DFT results

Formula	Case	Method	Remark	Result
clean (001) surface of monoclinic HfO2	ordered monolayer of the sulfonic acid C10H5F17O3S (R-SO3H → RSO3* + H*, R = 1H,1H,2H,2H-perfluorodecyl, H* on a surface anion), Γ = 3.79 molecules nm⁻², 1/cell	rev-vdW-DF2	not checked against measurements; the surface may rebuild to a lower form	reaction energy per molecule (from the uncoated surface and the gas, negative if favourable) -3.56 eV; reaction energy per area (from the uncoated surface and the gas, negative if favourable) -13.5 eV/nm²
bare Rh(111)	ordered monolayer of the phosphonic acid C6H7O3P (R-PO(OH)2 → RPO3* + H2, R = phenyl), 3.22 molecules per nm², 1 per cell	rev-vdW-DF2	not checked against measurements	reaction energy per molecule (from the uncoated surface and the gas, negative if favourable) -1.11 eV; reaction energy per area (from the uncoated surface and the gas, negative if favourable) -3.6 eV/nm²; work function of the uncoated surface 5.46 eV
adsorbate-free AlN(10-10)	ordered monolayer of the amine C10H6F17N (R-NH2 → RNH2*, R = 1H,1H,2H,2H-perfluorodecyl), Γ = 3.24 molecules nm⁻², 1/cell	r2SCAN+rVV10 on rev-vdW-DF2 geometries	not checked against measurements; protons moved, so the layer isn't quite the equation's product	reaction energy per molecule (from the uncoated surface and the gas, negative if favourable) -3.55 eV
bare (111)-oriented platinum surface	ordered monolayer of the sulfonic acid C8H18O3S (R-SO3H → RSO3* + ½ H2, R = octyl), Γ = 5 molecules nm⁻², 1/cell	r2SCAN+rVV10 on rev-vdW-DF2 geometries	not checked against measurements; includes a rearrangement of the surface	reaction energy per molecule (from the uncoated surface and the gas, negative if favourable) -1.26 eV